First-principles data

Compound  System  Theory  Remark  log10 of the forward rate constant from the adsorbed state (s⁻¹) at 250 °C
amorphous SiO₂ with 4.1 OH/nm²  reaction [C2H3O2]* + Hf(NO3)4 → NO3* + [C2H3O2]Hf(NO3)3 at a full inhibitor layer of acetic acid (bound by AcOH + OH* → C2H3O2* + H2O; 3.4 per nm²), in-plane cell area 1.45 nm², pressure of the gas 10 Pa  transition-state theory on HSE06-D3(BJ)//r2SCAN+rVV10  not checked against measurements; an unconfirmed saddle; one patch of a glass that a learned potential made; the slab has a lower form; with estimated vibrations  -6.5